Simulation summary

Crystal & Space group & Case & Theory & Remark & Result \\
\hline
alpha-quartz SiO$_2$ & - & Au at the Si position, with 16.7% gold & DFT (PBEsol) & - & net μ$_{spin}$ per cell 1 μB; maximum atom-resolved spin moment 0.215 μB \\
ordered W$_{0.25}$Mo$_{0.75}$S$_{0.5}$Se$_{1.5}$ & Pm, #6 & Ta at the Mo position (site 2 of 3), 1/6 substitution & rVV10 & doubtful: the moment doesn't fit the electron count, so bands are partly filled on this k-mesh & net μ$_{spin}$ per cell 0.656 μB; maximum atom-resolved spin moment 0.118 μB \\
ordered PbZr$_{0.5}$Ti$_{0.5}$O$_3$ & R3m, #160 & Au at the Pb position (site 2 of 2), 1/8 substitution & optB86b-vdW & - & net μ$_{spin}$ per cell 0.996 μB; maximum atom-resolved spin moment 0.402 μB \\
BaLaZnNbO$_6$ & P1, #1 & F at the O position (site 3 of 6), 1/24 substitution & DFT (PBEsol) & - & net μ$_{spin}$ per cell 1 μB; maximum atom-resolved spin moment 0.332 μB \\
RhCo2Ni3Al6 & P4mm & Ir substituting for Rh, 1 in 4 & DFT (LDA) & doubtful & net μ$_{spin}$ per cell 0.009 μB \\
Mg$_2$TaN$_3$ & C2/m, #12 & Mo at the Ta position, 1/6 substitution & DFT (PBEsol) & doubtful & net μ$_{spin}$ per cell 0.427 μB \\
ReSTe & F-43m & Ge substituting for Re, 1 in 16 & DFT (LDA) & doubtful: the moment doesn't fit the electron count, so bands are partly filled on this k-mesh & net μ$_{spin}$ per cell 1.284 μB; maximum atom-resolved spin moment 0.290 μB \\
Na$_3$Ba$_3$SbBi$_2$ & P31m, #157 & neutral native Bi interstitial, 27-atom supercell & DFT (PBEsol) & doubtful & net μ$_{spin}$ per cell 0.233 μB; maximum atom-resolved spin moment 0.030 μB \\
rock-salt AgCl & - & Pt at the Ag position, 1/16 substitution & DFT (PBEsol) & - & net μ$_{spin}$ per cell 0.926 μB; maximum atom-resolved spin moment 0.515 μB \\
Cs$_2$AlF$_5$ & P4/mmm, #123 & Si at the Al position, 1/4 substitution & DFT (r2SCAN) & doubtful & net μ$_{spin}$ per cell 0.111 μB; maximum atom-resolved spin moment 0.001 μB \\
plumboselite (Pb$_3$SeO$_5$) & - & In at the Se position, 1/4 substitution & rVV10 & - & net μ$_{spin}$ per cell 1 μB; maximum atom-resolved spin moment 0.260 μB \\
RbPb$_2$Br$_5$ & Fmmm, #69 & Ga at the Pb position, 1/8 substitution & DFT (LDA) & - & net μ$_{spin}$ per cell 1 μB; maximum atom-resolved spin moment 0.441 μB \\
NbOBrI$_2$ & C2, #5 & Sn at the Nb position, with 16.7% tin & BEEF-vdW & doubtful & net μ$_{spin}$ per cell 0.195 μB; maximum atom-resolved spin moment 0.024 μB \\
ilmenite-type ZnGeO$_3$ & - & Rh at the Ge position, 1/8 substitution & DFT (PBEsol) & - & net μ$_{spin}$ per cell 1 μB; maximum atom-resolved spin moment 0.479 μB \\
1T-SnSe$_2$ & - & vanadium at the Sn position, with 25% vanadium & DFT (LDA) & - & net μ$_{spin}$ per cell 0.983 μB; maximum atom-resolved spin moment 0.944 μB \\
K$_4$HClBr$_2$ & P2/m, #10 & O at the Cl position, 1/4 substitution & DFT (r2SCAN) & - & net μ$_{spin}$ per cell 1 μB \\
Li2CoSnS4 & Pc & Sb substituting for Co, 1 in 4 & DFT (r2SCAN) & - & net μ$_{spin}$ per cell 8 μB; maximum atom-resolved spin moment 2.373 μB \\
Ca$_4$IrO$_6$ & R$\bar{3}$c, #167 & Al at the Ir position, 1/4 substitution & r2SCAN+rVV10 & - & net μ$_{spin}$ per cell 4 μB; maximum atom-resolved spin moment 0.715 μB \\
ordered BiOCl$_{0.5}$Br$_{0.5}$ & P4mm, #99 & Hf at the Bi position (site 2 of 2), 1/8 substitution & r2SCAN+D3(BJ) & doubtful & net μ$_{spin}$ per cell 0.334 μB; maximum atom-resolved spin moment 0.042 μB \\
BaSrNCl & R3m & K substituting for Sr, 1 in 7 & AM05 & - & net μ$_{spin}$ per cell 1 μB; maximum atom-resolved spin moment 0.212 μB \\
MgCN2 & R-3m & Ta substituting for Mg, 1 in 16 & SCAN & - & net μ$_{spin}$ per cell 3.002 μB; maximum atom-resolved spin moment 1.791 μB \\
CsSc$_2$F$_7$ & Cmmm, #65 & neutral F vacancy defect (site 2 of 3), 30-atom supercell & WC & - & net μ$_{spin}$ per cell 1 μB; maximum atom-resolved spin moment 0.401 μB \\
Rb$_2$GeCl$_4$Br$_2$ & I4/mmm, #139 & Te at the Cl position, 1/16 substitution & r2SCAN+rVV10 & - & net μ$_{spin}$ per cell 1 μB; maximum atom-resolved spin moment 0.449 μB \\
Mg$_3$V$_2$O$_8$ & Cmce, #64 & H at the O position (site 1 of 3), 1/16 substitution & MS-PBEl & - & net μ$_{spin}$ per cell 1 μB; maximum atom-resolved spin moment 0.905 μB \\